{"formula": "cubic BAs", "sg": "F-43m", "case": "[110] tensile deformation with full transverse and shear relaxation", "xc": "PBEsol", "σ_true (tension, ε = 15%) [GPa]": 28.3, "σ_true (tension, ε = 17.5%) [GPa]": 30.3, "σ_true (tension, ε = 20%) [GPa]": 31.7, "σ_true (tension, ε = 22.5%) [GPa]": 32.4, "σ_true (tension, ε = 25%) [GPa]": 32.3, "σ_true (tension, ε = 27.5%) [GPa]": 32.1}
{"formula": "cubic Ge", "sg": "Fd-3m", "case": "constant hydrostatic P = −2 GPa, tension ∥ [111], other σ_ij relaxed, σ and ε referenced to the state under P alone", "xc": "PBEsol", "σ_true (tension, ε = 1%) [GPa]": 1.25, "σ_true (tension, ε = 2.5%) [GPa]": 2.99, "σ_true (tension, ε = 5%) [GPa]": 5.65, "σ_true (tension, ε = 7.5%) [GPa]": 7.85, "σ_true (tension, ε = 10%) [GPa]": 9.50, "σ_true (tension, ε = 12.5%) [GPa]": 10.6}